First-principles data

[r2SCAN+rVV10//rev-vdW-DF2] CO2 on Mo3Si(110) with Si termination and an O precoverage of 17.0 per nm², 1.35 nm² cell (remark: the same calculation in rev-vdW-DF2 missed its lab check on clean surfaces; the surface itself rearranges; the layer rearranges into a lower form than its reference; an adsorbed state may be short-lived; the layer has a lower arrangement that the search missed; the search may have missed a lower arrangement of the layer; may include a further rebuilding of the surface; it binds differently on the clean surface): change in adsorption energy from the clean surface (positive if weaker) = 0.11 eV